First-principles data

[rev-vdW-DF2//r2SCAN+rVV10] InAs(110) surface without adsorbates, neutral Si atom on In's site, 1.57 nm² cell (remark: r2SCAN+rVV10 missed its lab check; may include the trapping of the dopant's carrier): energy change on moving the atom from the sixth layer to the top layer = -0.17 eV, segregation energy, 6th atomic layer → 2nd atomic layer (negative = favourable) = -0.14 eV, 6th-to-3rd-layer segregation energy, negative when segregation is favoured = -0.06 eV, E_seg(6→4), negative = favourable = -0.03 eV
[ωB97M-V//r2SCAN+rVV10] GaP(110) surface without adsorbates, neutral Al atom on Ga's site, 1.25 nm² cell (remark: r2SCAN+rVV10 missed its lab check): energy change on moving the atom from the sixth layer to the top layer = 0.20 eV, segregation energy, 6th atomic layer → 2nd atomic layer (negative = favourable) = -0.05 eV, 6th-to-3rd-layer segregation energy, negative when segregation is favoured = 0.00 eV, E_seg(6→4), negative = favourable = 0.00 eV